Compound  Symmetry  Case  Method  WF [eV]
Sc3IrGa2Al3  -  (10-10)-oriented film, thickness: approx. 12 Å, indexing: ordered cell, substitution: In for outermost Ga  r²SCAN  3.82
Y5RhPd4  No. 123  (110) face, d_slab = 9.8 Å  GGA-PBEsol  3.32
niobium(IV) sulfide  No. 160  atomically thin sheet, 2 monolayers  GGA-PBEsol  5.39
Ti4SnPN2  No. 187  (11-20) face, d_slab = 6.2 Å  r²SCAN  3.79
ScZrGa4  No. 44  (010) face, d_slab = 9.8 Å  GGA-PBEsol  4.32
Pt2Ag3  No. 84  (110) face, d_slab = 8.9 Å  vdW-DF3-opt1  5.01
Ca3Pd2Au  No. 65  (010) face, d_slab = 7.4 Å  r²SCAN  2.99
TiPdZn2  No. 216  (110) face, d_slab = 10.8 Å  r²SCAN  4.36
LaIrZn  Pnma  (100) surface, 10.6 Å film  HSE03  4.00
V3Cr2Ru  P4/mmm  (101) surface, 11.0 Å film  GGA-PBEsol  3.96
Pt3Au2  R-3m  (10-11) surface, 9.7 Å film  r²SCAN  5.43
RuIr4  No. 166  (10-11) face, d_slab = 9.3 Å  LDA  5.32